{"compound": "monoclinic HfO₂", "space_group": "P2₁/c", "system": "Fᵢ", "method": "HSE06", "remark": "F_i can rearrange into a lower defect; shallow levels aren't counted", "lowest stable charge [e]": -1}
{"compound": "monoclinic O₂Zr", "system": "La_Zr–Sr_Zr complex", "method": "HSE06", "remark": "shallow levels aren't counted", "lowest stable charge [e]": -3}
{"compound": "ordered Hf₀.₅Zr₀.₅O₂", "space_group": "Pc", "system": "Ga_Hf–La_Zr complex, atomically ordered alloy", "method": "HSE06", "remark": "some electrons of Ga_Hf–La_Zr(-4) may be the host's own; the host may rearrange around Ga_Hf–La_Zr(-4); shallow levels aren't counted", "lowest stable charge [e]": -4}
{"compound": "α-quartz O₂Si", "system": "Zr_Si–Kᵢ complex", "method": "HSE06", "remark": "the host may rearrange around Zr_Si–K_i(-1); Zr_Si–K_i(-1) may not be converged; shallow levels aren't counted", "lowest stable charge [e]": -1}
{"compound": "α-Al₂O₃", "system": "Hf_Al–Hf_Al complex", "method": "HSE06", "remark": "some electrons of Hf_Al–Hf_Al(-3) may be the host's own; shallow levels aren't counted", "lowest stable charge [e]": -3}